First-principles data

An O atom (bonded to 2 Zr at 2.04 to 2.17 Å and 1 Hf at 2.15 Å; 2.4 Å from the defect's centre; 1.9 Å into the orthorhombic Hf0.5Zr0.5O2 from the interface) at interstitial H (charge -1; 0.4 Å into the amorphous SiO2 from the interface) in a stack of orthorhombic Hf0.5Zr0.5O2(100)/amorphous SiO2 stack was studied in PBEsol ΔSCF on HSE06 geometries (remark: atoms' shifts narrowly missed their lab check; one small model of the interface; the alloy is an ordered stand-in), where its core-level O 1s binding-energy shift (relative to the mean line inside the orthorhombic Hf0.5Zr0.5O2 without the defect) equals -0.33 eV, its initial-state part of the O 1s shift (relative to the mean line inside the orthorhombic Hf0.5Zr0.5O2 without the defect) equals -0.33 eV and its final-state (screening) component of the O 1s binding-energy shift with respect to the mean peak position inside the orthorhombic Hf0.5Zr0.5O2 without the defect equals 0.00 eV.
Within HSE06 ΔSCF on r2SCAN geometries, an O atom (neighbours In at 2.14 Å (which has 5 O), In at 2.18 Å (5 O), In at 2.22 Å (4 O), In at 2.23 Å (5 O); 2.48 Å from the defect) at an O vacancy (charge 0; the missing O was bonded to 3 In; nearest metals In at 1.5 Å, In at 1.9 Å, In at 2.9 Å, In at 3.5 Å and In at 3.7 Å) in amorphous oxide with a metal composition of In:Ga:Zn = 4:1:1 (remark: not checked against measurements; a learned potential made the glass; the structure isn't a minimum in HSE06) is found to have an O 1s core-level binding energy shift relative to the O average in the defect-free film of 0.11 eV.
Within r2SCAN ΔSCF, an O atom (neighbours Zn at 1.91 Å (which has 4 O), Zn at 1.95 Å (3 O), Zn at 1.98 Å (4 O), In at 2.15 Å (6 O); 2.37 Å from the defect) at an O vacancy holding one H (charge -1; as H on metal; the missing O was bonded to 2 In and 2 Zn; nearest metals Zn at 1.9 Å, Zn at 2.0 Å, In at 2.2 Å, In at 2.4 Å and Zn at 3.3 Å) in amorphous In-Zn oxide (In:Zn = 1:2) (remark: not checked against measurements; a learned potential made the glass; it may ionize in a larger cell; metals trap two of the electrons, and in HSE06 such forms are almost never as stable as charge +1; without the cell's charged background, about 0.2 eV higher per unit of positive charge) is found to have an O 1s core-level binding energy shift relative to the O average in the defect-free film of 0.36 eV.
The mean line of the regular O atoms inside the amorphous HfO2 in a stack of HfO2/nitrided SiO2 on Si(001) was studied in HSE06 ΔSCF (remark: one small model of the interface; includes this model's interface dipole), where its O 1s XPS chemical shift referenced to the mean line in the interior of the amorphous SiO2 above the channel equals -1.16 eV.
Within LAK ΔSCF on r2SCAN geometries, the O atom (of those within 4 Å) whose 1s level changes most at an O vacancy holding two H (charge 0) in amorphous oxide with a metal composition of In:Ga:Zn = 3:1:1 (remark: not checked against measurements; a learned potential made the glass) is found to have a mean shift in O 1s core-electron binding energy (ΔCEBE) across 4 sites, measured from the oxygen average in the defect-free film of 0.10 eV, a ΔBE(O 1s) relative to the O mean in the defect-free film (min of 4 sites) of -0.51 eV, an O 1s chemical shift with respect to the average O 1s binding energy in the defect-free film, highest of 4 sites of 0.82 eV and a 1σ scatter in ΔE_B(O 1s) over 4 sites of 0.55 eV.
An O atom (bonded to 3 Mo at 2.00 to 2.10 Å; 1.2 Å outside the electrode's outer plane) in a stack of Mo(110)–amorphous SiO2–Mo(110) junction with O added at an areal density of 1.8 nm⁻² was studied in PBEsol ΔSCF on r2SCAN geometries (remark: atoms' shifts narrowly missed their lab check; one small model of the interface; the stack has a lower, rebuilt form; the shift's zero is unsure by a few tenths of an eV), where its oxygen 1s binding energy minus its average over the amorphous SiO2 region 3 to 5.5 Å away from the metal equals -1.93 eV, its O 1s ΔBE (initial state only, vs. the a-SiO2 average taken 3–5.5 Å from the metal) equals 0.42 eV and its final-state (relaxation) component of the O 1s chemical shift referenced to the mean peak position in amorphous SiO2 at 3 to 5.5 Å from the metal equals -2.35 eV.
Within r2SCAN ΔSCF on HSE06 geometries, an O atom (bonded to 1 Si at 1.73 Å and 2 Al at 1.83 to 1.85 Å; 4.2 Å from the defect's centre; 1.3 Å into the amorphous Al2O3 from the interface) at an O vacancy with added H (charge -1; 1.2 Å into the amorphous Al2O3 from the interface) in a stack of a-Al2O3/a-SiO2 stack (remark: atoms' shifts narrowly missed their lab check; one small model of the interface; atoms move off their sites) is found to have an O 1s core-level shift with respect to the mean binding energy in the interior of a-Al2O3 without the defect of -0.47 eV.
An O atom (bonded to 1 Al at 1.75 Å, 1 Zr at 2.12 Å and 1 Hf at 2.13 Å; at the interface) in a stack of orthorhombic Hf0.5Zr0.5O2(100)/amorphous Al2O3 stack was studied in r2SCAN ΔSCF on HSE06 geometries (remark: atoms' shifts narrowly missed their lab check; one small model of the interface; the alloy is an ordered stand-in), where its O 1s core-electron binding-energy shift ΔE_b against the site-averaged value inside orthorhombic Hf0.5Zr0.5O2 equals -0.04 eV.
Within LAK ΔSCF on r2SCAN geometries, an O atom (neighbours Ga at 2.00 Å (which has 5 O), Zn at 2.03 Å (5 O), Zn at 2.08 Å (4 O), In at 2.10 Å (4 O); 2.91 Å from the defect) at an O vacancy (charge +2; the missing O was bonded to 1 In, 1 Ga and 1 Zn; nearest metals In at 2.6 Å, Zn at 2.9 Å and Zn at 3.4 Å) in low-density amorphous structure of InGaZnO4 at 5.24 grams per cubic centimetre (remark: not checked against measurements; a learned potential made the glass; includes a lasting rearrangement of the glass; without the cell's charged background, about 0.2 eV higher per unit of positive charge) is found to have an O 1s core-level binding energy shift relative to the O average in the defect-free film of 0.63 eV.
An O atom (neighbours Ga at 1.86 Å (which has 4 O), In at 2.05 Å (5 O), In at 2.28 Å (6 O), In at 2.57 Å (6 O); 2.08 Å from the defect) at an O vacancy (charge +2; the missing O was bonded to 2 In and 1 Ga; nearest metals In at 2.0 Å, In at 2.2 Å, Ga at 2.3 Å, In at 3.6 Å and Zn at 3.8 Å) in amorphous oxide with a metal composition of In:Ga:Zn = 10:1:1 was studied in r2SCAN ΔSCF (remark: not checked against measurements; a learned potential made the glass; includes a lasting rearrangement of the glass; without the cell's charged background, about 0.2 eV higher per unit of positive charge), where its O 1s core-level binding energy shift relative to the O average in the defect-free film equals 0.59 eV.
F on O's site next to interstitial H in monoclinic ZrO2 (P21/c) (charge 0, on the O site with 3 Zr at 2.05 to 2.16 Å, atom: O with 4 Zr at 2.08 to 2.30 Å, 4.0 Å from the defect) was studied in PBEsol ΔSCF on r2SCAN geometries (remark: such values missed their lab check), where its O 1s core-level shift relative to the same site in the perfect crystal equals 0.23 eV and its O 1s XPS chemical shift vs. the mean of all oxygen sites in the defect-free crystal equals 0.45 eV.
An O atom (bonded to S) of intact adsorbed MeSO3H on clean (100)-oriented TiN surface (0.86 nm⁻² coverage) was studied in r2SCAN ΔSCF on r2SCAN+rVV10 geometries (remark: not checked against measurements; at best metastable, as a reacted form is lower; the hole is probably overscreened in this small cell; a charge-transfer final state, so the main line may lie higher), where its core-level O 1s binding-energy shift (relative to O bonded to S in gaseous MeSO3H, after adding the adsorbate-free surface's work function) equals -1.67 eV and its final-state (screening) part of the O 1s shift (relative to O bonded to S in gaseous MeSO3H, after adding the adsorbate-free surface's work function) equals -2.51 eV.
An O atom (neighbours Zn at 1.97 Å (which has 4 O), Zn at 1.99 Å (4 O), Ga at 2.06 Å (5 O), Zn at 2.11 Å (5 O); 2.62 Å from the defect) at an O vacancy (charge +2; the missing O was bonded to 4 Zn; nearest metals Zn at 2.2 Å, Zn at 2.6 Å, Zn at 3.0 Å, Ga at 3.1 Å and Zn at 3.2 Å) in a-Ga-Zn-O (cation ratio Ga:Zn = 1:2) was studied in LAK ΔSCF on r2SCAN geometries (remark: not checked against measurements; a learned potential made the glass; without the cell's charged background, about 0.2 eV higher per unit of positive charge), where its O 1s core-level binding energy shift relative to the O average in the defect-free film equals -0.04 eV.
An O atom (bonded to H and O, and to Si of the surface; donating an H bond to O) of intact adsorbed H2O2 on dried amorphous SiO2, with strained, exposed Si and 1.4 free OH per nm² (coverage 0.69 per nm²) was studied in r2SCAN ΔSCF on r2SCAN+rVV10 geometries (remark: not checked against measurements; one small patch, and a learned potential made the glass; the surface is metastable, as it has a lower form; less sure, as electrons probably drifted into a level that the hole pulls down), where its O 1s BE shift (ref. O bound to H and O in H2O2 gas) equals 0.77 eV and its final-state (screening) part of the O 1s shift (relative to O bonded to H and O in gaseous H2O2) equals -1.77 eV.
Within r2SCAN ΔSCF on HSE06 geometries, an O atom (bonded to 2 Si at 1.59 to 1.78 Å with an angle of 120°; 2.3 Å from the defect's centre; 5.8 Å into the amorphous SiO2 from the interface) at interstitial H (charge -1; 6.0 Å into the amorphous SiO2 from the interface) in a stack of SiO2/Si(111) interface (remark: atoms' shifts narrowly missed their lab check; one small model of the interface) is found to have an O 1s CLS vs. the same atom with the defect absent of -2.54 eV.
Within HSE06 ΔSCF on r2SCAN geometries, Cu on Zn's site next to interstitial H in wurtzite ZnO (P63mc) (charge 0, atom: O with 1 H at 0.99 Å and 3 Zn at 2.03 to 2.04 Å, 1.0 Å from the defect) (remark: such values missed their lab check) is found to have an O 1s XPS chemical shift relative to the defect-free host of 1.74 eV.